Calculated properties

crystal  symmetry  case  functional  remark  result
EtSH adsorbed on bare bixbyite Y2O3(111)  -  coverage 0.52 per nm², reacted: split into C2H5S (on Y) and H (on O), 1 S-H bond opened  HSE06-D3//r2SCAN+rVV10  not checked against measurements; other products may be lower  reactive adsorption energy from the gas (negative if exothermic) -2.91 eV
In-Ga-Zn oxide (amorphous, 3:1:2 metal atomic ratio)  -  O atom (bonded to 2 In, 1 Ga and 1 Zn; 2.99 Å from the defect) at an O vacancy holding one H (charge -1; as H on metal; the missing O was bonded to 2 In and 1 Ga; nearest metals In at 2.0 Å, In at 2.3 Å, Ga at 2.4 Å, Ga at 3.0 Å and Zn at 3.5 Å)  r2SCAN  not checked against measurements; a learned potential made the glass; metals trap two of the electrons, and in HSE06 such forms are almost never as stable as charge +1; without the cell's charged background, about 0.2 eV higher per unit of positive charge; with the core hole its sign may differ  O 1s binding energy shift in the initial-state approximation, relative to the O mean in the pristine film -0.35 eV; O 1s BE shift (initial state only, same atom, defective minus pristine) -0.07 eV
methyl-functionalized amorphous SiO2 (model of SiOCH) with 2.8 Si-CH3/nm² and 1.4 OH/nm²  -  (benzene)(1,3-cyclohexadiene)ruthenium adsorbed, 1.45 nm² cell  r2SCAN+rVV10  one patch of a glass that a learned potential made; the slab may have a lower form  adsorption-induced dipole moment per cell, positive if its positive end points away from the surface 0.13 e Å; shift in the adsorption energy due to zero-point vibrations 0.05 eV; ΔS_ads (harmonic, 250 °C, 1 bar) -194 J/(mol K)
wurtzite-type GaN with scandium substituted on 16.7% of the cation sites  -  (0001) film at -2% biaxial strain, one quasi-random Ga40Sc8N48 cell  PBEsol  not checked against measurements  thickness-extensional coupling factor squared, k_t² 1.5 %
gas-phase dissociative electron attachment e⁻ + isoprene → CH3CCH2 + C2H3⁻  -  parent molecule: 2-methyl-1,3-butadiene  ωB97M-V//ωB97X-D3(BJ)  not checked against measurements  minimum energy thermochemically required for the reaction at 0 K 4.08 eV
zinc-blende InP  F-43m  Au on In's site, net spin 2 μB at charge 0 and 1 μB at charge -1  HISS  the spin is unsure; such values missed their lab check  emission bandwidth at 0 K for electron capture by a center of charge 0 0.12 eV; emission FWHM at 0 K for hole capture in charge state -1 0.12 eV
aqueous GeH2(SiH3)-SiH3  -  before any attack on the bond shown by the dash  ωB97M-V/SMD//B3LYP-D4  -  Wiberg index of the scissile Ge–Si bond to the leaving group 1; IAO partial charge of the central Ge 0.05 e; IAO charge on the leaving Si 0.44 e; ε_HOMO -9.633 eV; lowest unoccupied MO energy (orbital may be spatially diffuse) 1.108 eV
gaseous Pd(OH)2  -  name: dihydroxopalladium  binary-encounter-Bethe (BEB) theory on Hartree-Fock orbitals with an ωB97M-V threshold  not checked against measurements; its ionization threshold is unsure; Hartree-Fock's electronic state may differ from DFT's  electron-impact TICS at 10 eV 0.00254 Å²; electron-impact TICS at 12 eV 0.106 Å²; electron-impact TICS at 15 eV 0.684 Å²; electron-impact TICS at 20 eV 2.20 Å²; electron-impact TICS at 30 eV 4.72 Å²; electron-impact TICS at 50 eV 7.11 Å²